DFT results

With HSE06+D3, we obtain for SrBi₄Te₇ [P-3m1] a net magnetization of 0.0 μB per atom. Calculations on the (110) surface of Ti3P-type Ta₃Si with the study of adsorption in HSE06 (starting from r2SCAN's structures) yield a hydrogen adsorption energy calculated with the HSE06 hybrid functional of -1.07 eV, a nitrogen adsorption energy calculated with the HSE06 hybrid functional of -1.77 eV and a HSE06 adsorption energy difference ΔE_H* − ΔE_N* of 0.70 eV.